Task: estimate the LDA result for perovskite SrTiO3 with 1 Al and 1 Ta both substituting for Ti per 8 formula units (cell relaxed to zero stress, most favorable configuration found, in space group Pm, pseudocubic coordinate system with a ≤ b ≤ c) (remark: not checked against measurements; the cell is polar, so this may be a frozen ferroelectric's response; omits the quantum motion that keeps real SrTiO3 non-polar; includes local shifts around the defects).
Answer: ionic polarisation using formal charges 3.5 μC/cm²

Q: What does r²SCAN give for polar orthorhombic (Pca21) ZrO2 with Mn on 9.38% of the cation sites and compensating vacancies on 4.69% of the O sites (stress-free, one quasi-random Zr29Mn3O61 cell) (remark: a more distorted form of the stress-free polar phase is lower)?
A: The average low-frequency dielectric constant at constant strain is 27.2, the static relative permittivity ε_r along the long axis a at constant strain is 22.2, the static dielectric tensor component ε_22 at constant strain is 26.6 and the polar-axis (c) static dielectric constant, strain-clamped is 32.7.

Task: estimate the RPBE on r2SCAN geometries result for Ge on Ni's site at the antiphase boundary on (112) in NiAl (Pm-3m, No. 221) (rigid-body shift (1/2)[11-1]) (remark: not checked against measurements; may be too low, as whole planes slid).
Answer: segregation energy at the site closest to the fault plane (negative = bound) -0.970 eV

Task: estimate the r2SCAN+rVV10 result for an isolated slab with 8 metal-atom layers built from bulk P42/nmc HfO2 in the (100) orientation (Miller indices referred to a 3.6 × 3.6 × 5.2 Å cell, 2 H2O adsorbed per 37 Å² surface cell on each side) (remark: not checked against measurements).
Answer: ⟨d_bond⟩ in cation layer 1 from the surface (both faces averaged) 2.105 Å, ⟨d_bond⟩ in cation layer 2 from the surface (both faces averaged) 2.154 Å, ⟨d_bond⟩ in cation layer 3 from the surface (both faces averaged) 2.137 Å and ⟨d_bond⟩ in cation layer 4 from the surface (both faces averaged) 2.143 Å

Q: What does PBEsol give for tetragonal P42/nmc Hf0.5Zr0.5O2 with Er substituting 6.25% of the cation sites and charge-compensating vacancies on 1.56% of the O sites (film constrained in plane to the (001) net of the polar phase, biaxially strained by 0%, own lowest-energy orientation, alloy modeled by one Hf15Zr15Er2O63 SQS) (remark: not checked against measurements; the tetragonal cell is distorted, and is tetragonal only on average; 4f levels left out)?
A: The calculated energy band gap (counting any defect levels) is 4.10 eV.

Q: What does r2SCAN+rVV10 give for NaCl-type AlN with 4.17% Ca and 4.17% Ti substitution on the cation sublattice (σ = 0, single SQS configuration, Al44Ca2Ti2N48)?
A: The mean Al charge state from Bader partitioning, positive for electron loss is 2.54 e, the mean Ti charge state from Bader partitioning, positive for electron loss is 2.12 e, the mean Ca charge state from Bader partitioning, positive for electron loss is 1.36 e and the mean N charge state from Bader partitioning, positive for electron loss is -2.47 e.

Task: estimate the r2SCAN+rVV10 result for Li-Ti co-doped wurtzite AlN with 8.33% Li and 16.7% Ti on the cation sites (σ = 0, single SQS configuration, Al36Ti8Li4N48) (remark: this method missed its lab check).
Answer: kt² 12.9 %

Q: What does RPBE//rev-vdW-DF2 give for the surface step H2O* + Cl* → HCl* + OH* on the Co/Si-terminated (110) face of CoSi2?
A: The activation energy relative to the separately adsorbed reactants is 0.42 eV.

Task: estimate the HSE06 + Boltzmann transport with a constant mean free path result for Lu5Sn3 (P63/mcm, No. 193) (r2SCAN-relaxed structure) (remark: the same calculation in r2SCAN missed its lab check; may not be converged).
Answer: initial slope dρ_H/dB of the ordinary Hall resistivity for B ∥ a at 295 K (negative if electron-like) -7.52 ×10⁻¹⁰ m³/C, low-field ordinary Hall coefficient R_H at 295 K for B ∥ c -9.57 ×10⁻¹⁰ m³/C and directional mean of the ordinary Hall coefficient for ω_cτ ≪ 1 at 295 K (R_H < 0 for electrons) -8.20 ×10⁻¹⁰ m³/C

Task: estimate the LAK on r2SCAN geometries result for an O atom (bonded to 4 In; 3.62 Å from the defect) at interstitial H (charge -1; as a hydroxyl; nearest metals In at 2.7 Å, In at 2.9 Å, In at 2.9 Å, In at 3.0 Å and In at 3.2 Å) in amorphous In2O3 (remark: such values missed their lab check; a learned potential made the glass; the structure isn't a minimum in HSE06; it may ionize in a larger cell; metals trap two of the electrons, and in HSE06 such forms are almost never as stable as charge +1; includes a lasting rearrangement of the glass).
Answer: ¹⁷O quadrupole coupling constant (C_Q) 1.88 MHz

Q: What does PBE0-D3(BJ)//ωB97X-D3(BJ) give for the ion-pair process e⁻ + Mo(C4H6)(CO)2 → [Mo(C4H6)(CO)]⁻ + [CO]⁺ + e⁻ (gas phase) (ligand: butadiene) (remark: not checked against measurements; a ground state's spin is unsure)?
A: The thermodynamic threshold energy at 0 K is 15.21 eV.

Q: What does DD-r2SCAN give for migration of the As_Si–V_Si pair in diamond cubic Si (Fd-3m, No. 227) (path: the lowest for long-range travel, charge 0) (remark: a rival form or path lies close; the same calculation in r2SCAN missed its lab check)?
A: The lowest eigenvalue of the saddle-point elastic dipole tensor relative to the orientation-averaged ground state (positive for lattice expansion) is -20.1 eV, the intermediate principal component of the activation elastic dipole, saddle point minus orientation-averaged ground state (positive if it expands the crystal) is -2.2 eV and the maximum eigenvalue of the elastic dipole difference P_saddle − ⟨P_gs⟩, with ⟨ ⟩ the average over orientations (positive = expansive) is 3.2 eV.